Simulation summary

With PBEsol, we obtain for Ca3Au2Bi2 in Cmmm a formation energy per atom of -0.80 eV atom⁻¹. Calculations on Nd$_5$Mg$_2$ in C2/c, no. 15 with r2SCAN yield a formation energy per atom of -0.04 eV atom⁻¹. Calculations on Al12Si in Im-3 with r2SCAN yield a formation energy per atom of 0.13 eV atom⁻¹. With r2SCAN, we obtain for BiMoO$_4$ in Pna2$_1$, no. 33 a formation energy per atom of -1.78 eV atom⁻¹. Calculations on NiO in Fm-3m with HSE06 yield a formation energy per atom of -1.48 eV atom⁻¹. When it is measured, the formation enthalpy is -58.4 kcal/mol (NaCl type, 298 K). Calculations on Zr$_6$N in P$\bar{3}$1m, no. 162 with r2SCAN yield a formation energy per atom of -0.58 eV atom⁻¹. Calculations on In$_4$SnSe$_8$ in R3m, no. 160 with HSEsol yield a formation energy per atom of -0.57 eV atom⁻¹. Calculations on TlBa5I4 in I4/m with r2SCAN yield a formation energy per atom of -1.42 eV atom⁻¹. Calculations on ZnBeTe2 in I-42d with HSE06+D3 yield a formation energy per atom of -0.48 eV atom⁻¹. With r2SCAN, we obtain for KPtAg in Imma, no. 74 a formation energy per atom of -0.16 eV atom⁻¹. Calculations on Rb$_2$CdO$_2$ in Pbcn, no. 60 with r2SCAN+rVV10 yield a formation energy per atom of -1.29 eV atom⁻¹. Calculations on Ti2PbSi3 in Pmmn with r2SCAN yield a formation energy per atom of -0.21 eV atom⁻¹.